{"compound": "normal spinel magnesium orthotitanate", "space_group": "No. 227", "system": "at the lattice parameters of Fe2TiO4", "method": "HSE06", "calculated smallest valence-to-conduction band gap at the same k-point [eV]": 6.323}